Calculated properties

Ga₄AlSb₄As [I-4m2, no. 119]
functional: GGA-PBEsol
bulk modulus B: 54 GPa

InGa₅P₅As [P3m1, no. 156]
functional: GGA-PBEsol
bulk modulus B: 78 GPa

SrAg2S2 [P-3m1]
functional: r²SCAN
formation energy per atom: -1.1 eV per atom

Nb₅MoSn₂ [P-4m2, no. 115]
functional: r²SCAN
DOS within ~0.2 eV of EF: 1.067 states/eV per atom

Cs₂Li₄Br₃Cl₃ [I222, no. 23]
functional: MS0
average volume per atom: 28 Å³/atom

Ag₃TaS₃Se [R3m, no. 160]
functional: GGA-PBEsol
CBM effective mass: 0.46 m₀

K2O [P42/mnm]
functional: GGA-PBEsol
remark: without LO-TO splitting
maximum zone-center phonon frequency (no LO-TO splitting): 271 cm⁻¹

MgSn2O3 [Pmm2]
functional: SevenNet-l3i5 (machine-learned potential)
average volume per atom: 19 Å³/atom

Ir₅Pt [Cmmm, no. 65], (001) biaxial strain, ε = +1%
functional: PET-MAD-S 1.6 (machine-learned potential)
ΔE vs. the undeformed cell: 4.317 meV per atom
average in-plane stress (tensile positive): 4.744 GPa

Cs₂AgCl₇ [I4/mmm, no. 139]
functional: BEEF-vdW
formation energy per atom: -1.1 eV per atom

HfPt₂Ag [P4/mmm, no. 123]
functional: GGA-PBEsol
calculated band gap: 0.0 eV

ordered Sn₀.₅Ge₀.₂Si₀.₃ [Imm2, no. 44], (100) biaxial strain, ε = -2.4%
functional: HISS
ΔE vs. the undeformed cell: 15.08 meV per atom
average in-plane stress (tensile positive): -3.713 GPa

Ti4Al3 [P6/mmm], +3% shear strain between [1-100] and [0001]
functional: r²SCAN
average nearest-neighbor distance: 2.564 angstrom
shortest Al nearest-neighbour distance: 2.574 angstrom
longest Al bond length in the first coordination shell: 2.920 angstrom

LaCoPoO₆ [P312, no. 149], (0001) biaxial strain, ε = +4.5%
functional: GGA-PBEsol
min. optical phonon freq. at Γ (imag. as negative): 95.92 cm⁻¹

InGa3PSb3 [P3m1], -1% uniaxial strain along [0001]
functional: rVV10+SOC
average volume per atom: 29 Å³/atom

HfIrGe [P-6m2, no. 187]
functional: MACE-MPA-0 (machine-learned potential)
bulk modulus B: 176 GPa

NiO [Fm-3m, no. 225]
functional: LDA+U
remark: not the ground state
largest on-site spin moment: 1.779 μB
observed: ordered moment 1.81 μB (for Ni, neutron diffraction)

Al₃NP₂ [C222, no. 21]
functional: PET-OMAD-S+D3(BJ) (machine-learned potential)
average volume per atom: 16 Å³/atom

CaWS₄ [I4₁/a, no. 88]
functional: r²SCAN
min. optical phonon freq. at Γ (imag. as negative): 49.23 cm⁻¹

Sc₂GaC [R3m, no. 160], cell parameters taken from Ti₂GaC
functional: HSE
calculated band gap: 0.0 eV

MnP-type NiSi, -1% [100] uniaxial strain
functional: r²SCAN
min. optical phonon freq. at Γ (imag. as negative): 158.2 cm⁻¹

Ga₃AlBP₅ [R3m, no. 160]
functional: GGA-PBEsol
mh* (harmonic average over directions): 0.251 m₀

L12 TaRh₃ [Pm-3m, no. 221], -2.4% [110] uniaxial strain
functional: GGA-PBEsol
remark: without LO-TO splitting
maximum zone-center phonon frequency (no LO-TO splitting): 255 cm⁻¹

Sr2CuInO3S [P4/nmm], -0.8% biaxial strain in the (001) plane
functional: r2SCAN+D3(BJ)-ATM
ΔE vs. the undeformed cell: 1.259 meV per atom
average in-plane stress (tensile positive): -1.582 GPa